FeTeSe (Pmn2₁) by r²SCAN => density of states at the Fermi level 0.31 per eV per atom